Computed values

r2SCAN's bands fitted to HSE06's (with spin-orbit coupling) predicts that copper molybdenum oxide (Cu2MoO4) in C2/c (temperature: 900, bands: hse06, carriers: electrons, doping: 19) has a band-gap energy of the bands employed, from HSE06 with spin-orbit coupling (SOC) of 2.36 eV. r2SCAN's bands fitted to HSE06's (with spin-orbit coupling) predicts that Tl3GeTe3 in R-3 (temperature: 600, bands: hse06, carriers: holes, doping: 19) has a band-gap energy of the bands employed, from HSE06 with spin-orbit coupling (SOC) of 0.91 eV. r2SCAN's bands fitted to HSE06's (with spin-orbit coupling) predicts that Na2InAlSn4 in Cc (temperature: 900, bands: hse06, carriers: electrons, doping: 19) has a band-gap energy of the bands employed, from HSE06 with spin-orbit coupling (SOC) of 0.62 eV. r2SCAN's bands fitted to HSE06's (with spin-orbit coupling) predicts that zinc antimonide (ZnSb2) in Pna2_1 (temperature: 600, bands: hse06, carriers: electrons, doping: 19) has a band-gap energy of the bands employed, from HSE06 with spin-orbit coupling (SOC) of 1.16 eV. r2SCAN's bands fitted to HSE06's (with spin-orbit coupling) predicts that sulvanite-type copper vanadium telluride (temperature: 600, bands: hse06, carriers: holes, doping: 19) has a band-gap energy of the bands employed, from HSE06 with spin-orbit coupling (SOC) of 1.05 eV. r2SCAN's bands fitted to HSE06's (with spin-orbit coupling) predicts that silver gold tantalum telluride (Ag2AuTaTe4) in P-42m (temperature: 600, bands: hse06, carriers: holes, doping: 19) has a band-gap energy of the bands employed, from HSE06 with spin-orbit coupling (SOC) of 1.53 eV. r2SCAN's bands fitted to HSE06's (with spin-orbit coupling) gives WTe2 in P63/mmc (temperature: 600, bands: hse06, carriers: holes, doping: 19) a band-gap energy of the bands employed, from HSE06 with spin-orbit coupling (SOC) of 0.82 eV. r2SCAN's bands fitted to HSE06's (with spin-orbit coupling) predicts that GeAsSe in Pnna has a band-gap energy of the bands employed, from HSE06 with spin-orbit coupling (SOC) of 1.94 eV. r2SCAN's bands fitted to HSE06's (with spin-orbit coupling) predicts that magnesium cadmium zinc arsenide (MgCd2ZnAs4) in P2_1 (temperature: 600, bands: hse06, carriers: electrons, doping: 19) has a band-gap energy of the bands employed, from HSE06 with spin-orbit coupling (SOC) of 0.80 eV. r2SCAN's bands fitted to HSE06's (with spin-orbit coupling) gives Sn2SeS in Pmc2_1 (temperature: 900, bands: hse06, carriers: electrons, doping: 19) a band-gap energy of the bands employed, from HSE06 with spin-orbit coupling (SOC) of 0.85 eV. r2SCAN's bands fitted to HSE06's (with spin-orbit coupling) gives MgSb2I2 in P-3m1 (temperature: 600, bands: hse06, carriers: holes, doping: 19) a band-gap energy of the bands employed, from HSE06 with spin-orbit coupling (SOC) of 1.51 eV. r2SCAN's bands fitted to HSE06's (with spin-orbit coupling) predicts that Te8S in C2 (temperature: 600, bands: hse06, carriers: holes, doping: 19) has a band-gap energy of the bands employed, from HSE06 with spin-orbit coupling (SOC) of 0.91 eV.